Simulation summary

r²SCAN+rVV10 run on TiO2:Gd,F (rutile, 1 Gd_Ti + 1 F_O in 8 f.u.), lowest-energy configuration found, zero stress, space group P1 (remark: not checked against measurements) finished: effective number of nearest neighbors around Gd = 5.9, maximum deviation of gadolinium from its ideal crystallographic position = 0.20 angstrom, maximum deviation of oxygen from its ideal crystallographic position = 0.37 angstrom, maximum deviation of fluorine from its ideal crystallographic position = 0.08 angstrom
r²SCAN+rVV10 run on gadolinium-doped Hf0.25Zr0.75O2 in the polar Pca2_1 phase, Gd on 12.5% of cation sites with compensating V_O on 3.12% of O sites, zero external stress, random alloy modelled by one Zr21Hf7Gd4O62 SQS (remark: the polar phase is strongly distorted; a more distorted form of the stress-free polar phase is lower) finished: effective coordination number around Gd = 7.1, average first-shell bond length of Gd = 2.328 angstrom, effective coordination number around Zr = 6.4, average first-shell bond length of Zr = 2.139 angstrom, effective coordination number around Hf = 6.6, average first-shell bond length of Hf = 2.131 angstrom
r²SCAN+rVV10 run on charge-compensated Gd-doped tetragonal Hf0.5Zr0.5O2 (P42/nmc) with Gd on 6.25% of cation sites and vacancies on 1.56% of O sites, epitaxially strained to the (001) plane of the polar phase at +3% biaxial strain, in its own lowest-energy orientation, single Hf15Zr15Gd2O63 SQS (remark: the tetragonal cell is distorted, and is tetragonal only on average) finished: effective coordination number around Gd = 7.2, average first-shell bond length of Gd = 2.351 angstrom, effective coordination number around Hf = 6.4, average first-shell bond length of Hf = 2.138 angstrom, effective coordination number around Zr = 6.3, average first-shell bond length of Zr = 2.153 angstrom
r²SCAN+rVV10 run on Gd/F co-doped o-Hf0.5Zr0.5O2 (nonpolar Pbcn, Gd on 6.25% of cation sites, F on 3.12% of anion sites), zero external stress, random alloy modelled by one Hf15Zr15Gd2O62F2 SQS finished: effective coordination number around Gd = 5.9, average first-shell bond length of Gd = 2.271 angstrom, effective coordination number around Hf = 5.8, average first-shell bond length of Hf = 2.083 angstrom, effective coordination number around Zr = 5.7, average first-shell bond length of Zr = 2.092 angstrom
r²SCAN+rVV10 run on Gd,Ti-codoped t-ZrO2 (P42/nmc) with 12.5% Gd and 6.25% Ti on the cation sublattice and 3.12% of O sites vacant for charge compensation, zero external stress, random alloy modelled by one Zr26Gd4Ti2O62 SQS finished: effective coordination number around Gd = 7.8, average first-shell bond length of Gd = 2.358 angstrom, effective coordination number around Zr = 6.8, average first-shell bond length of Zr = 2.157 angstrom, effective coordination number around Ti = 4.7, average first-shell bond length of Ti = 1.919 angstrom
r²SCAN+rVV10 run on monoclinic (P21/c) HfO2 with Gd on 6.25% of the cation sites and Nb on 6.25% of the cation sites, stress-free, one quasi-random Hf28Gd2Nb2O64 cell finished: effective coordination number around Gd = 6.8, average first-shell bond length of Gd = 2.274 angstrom, effective coordination number around Hf = 6.7, average first-shell bond length of Hf = 2.127 angstrom, effective coordination number around Nb = 6.4, average first-shell bond length of Nb = 2.043 angstrom
r²SCAN+rVV10 run on P42/nmc tetragonal Hf0.5Zr0.5O2 containing 6.25% gadolinium and 6.25% tantalum on the metal sites, zero external stress, random alloy modelled by one Hf14Zr14Gd2Ta2O64 SQS finished: effective coordination number around Gd = 7.8, average first-shell bond length of Gd = 2.336 angstrom, effective coordination number around Hf = 6.5, average first-shell bond length of Hf = 2.133 angstrom, effective coordination number around Zr = 6.7, average first-shell bond length of Zr = 2.155 angstrom
r²SCAN+rVV10 run on P42/nmc tetragonal Hf0.5Zr0.5O2 containing 3.12% gadolinium and 3.12% tantalum on the metal sites, zero external stress, random alloy modelled by one Hf15Zr15GdTaO64 SQS finished: effective coordination number around Gd = 7.7, average first-shell bond length of Gd = 2.323 angstrom, effective coordination number around Hf = 6.5, average first-shell bond length of Hf = 2.139 angstrom, effective coordination number around Zr = 6.6, average first-shell bond length of Zr = 2.152 angstrom
r²SCAN+rVV10 run on antipolar o-ZrO2 (Pbca) containing 12.5% Gd and 6.25% Si on a cation basis plus compensating V_O on 3.12% of the O sublattice, zero external stress, random alloy modelled by one Zr26Gd4Si2O62 SQS finished: effective coordination number around Gd = 7.0, average first-shell bond length of Gd = 2.343 angstrom, effective coordination number around Zr = 6.4, average first-shell bond length of Zr = 2.135 angstrom, effective coordination number around Si = 4.4, average first-shell bond length of Si = 1.693 angstrom
r²SCAN+rVV10 run on charge-compensated Gd-doped tetragonal HfO2 (P42/nmc) with Gd on 12.5% of cation sites and vacancies on 3.12% of O sites, zero external stress, random alloy modelled by one Hf28Gd4O62 SQS (remark: the tetragonal cell is distorted, and is tetragonal only on average) finished: effective coordination number around Gd = 7.8, average first-shell bond length of Gd = 2.363 angstrom, effective coordination number around Hf = 6.6, average first-shell bond length of Hf = 2.133 angstrom, effective coordination number around O = 3.4, average first-shell bond length of O = 2.153 angstrom
r²SCAN+rVV10 run on gadolinium and fluorine co-doped monoclinic ZrO2 (P21/c) with cation-site and anion-site dopant fractions of 12.5% and 6.25% respectively, zero external stress, random alloy modelled by one Zr28Gd4O60F4 SQS finished: effective coordination number around Gd = 6.8, average first-shell bond length of Gd = 2.285 angstrom, effective coordination number around Zr = 6.7, average first-shell bond length of Zr = 2.144 angstrom, effective coordination number around O = 3.4, average first-shell bond length of O = 2.154 angstrom
r²SCAN+rVV10 run on Gd,Ce-codoped t-HfO2 (P42/nmc) with 6.25% Gd and 3.12% Ce on the cation sublattice and 1.56% of O sites vacant for charge compensation, zero external stress, random alloy modelled by one Hf29Gd2CeO63 SQS finished: effective coordination number around Gd = 7.8, average first-shell bond length of Gd = 2.350 angstrom, effective coordination number around Hf = 6.6, average first-shell bond length of Hf = 2.133 angstrom, effective coordination number around Ce = 7.8, average first-shell bond length of Ce = 2.321 angstrom
r²SCAN+rVV10 run on Gd-doped antipolar orthorhombic Pbca ZrO2 with 6.25% Gd on the cation sites and 1.56% charge-compensating O vacancies on the O sites, epitaxially strained to the (111) plane of the polar phase at -2% biaxial strain, in its own lowest-energy orientation, single Zr30Gd2O63 SQS finished: effective coordination number around Gd = 6.4, average first-shell bond length of Gd = 2.274 angstrom, effective coordination number around Zr = 6.7, average first-shell bond length of Zr = 2.134 angstrom, effective coordination number around O = 3.4, average first-shell bond length of O = 2.137 angstrom
r²SCAN+rVV10 run on antipolar o-HfO2 (Pbca) doped with 3.12 cat.% Gd and with F on 1.56% of the anion sites, zero external stress, random alloy modelled by one Hf31GdO63F SQS finished: effective coordination number around Gd = 7.0, average first-shell bond length of Gd = 2.274 angstrom, effective coordination number around Hf = 6.8, average first-shell bond length of Hf = 2.135 angstrom, effective coordination number around O = 3.4, average first-shell bond length of O = 2.135 angstrom
r²SCAN+rVV10 run on antipolar orthorhombic (Pbca) Hf0.5Zr0.5O2 with Y on 6.25% of the cation sites, Gd on 6.25% of the cation sites and compensating vacancies on 3.12% of the O sites, stress-free, one quasi-random Hf14Zr14Y2Gd2O62 cell finished: effective coordination number around Gd = 6.8, average first-shell bond length of Gd = 2.320 angstrom, effective coordination number around O = 3.4, average first-shell bond length of O = 2.145 angstrom
r²SCAN+rVV10 run on charge-compensated Gd-doped tetragonal Hf0.5Zr0.5O2 (P42/nmc) with Gd on 6.25% of cation sites and vacancies on 1.56% of O sites, zero external stress, random alloy modelled by one Hf15Zr15Gd2O63 SQS (remark: the tetragonal cell is distorted, and is tetragonal only on average; the atoms moved further after the cell was relaxed, which leaves some stress) finished: effective coordination number around Gd = 7.8, average first-shell bond length of Gd = 2.352 angstrom, effective coordination number around Hf = 6.4, average first-shell bond length of Hf = 2.124 angstrom, effective coordination number around Zr = 6.8, average first-shell bond length of Zr = 2.159 angstrom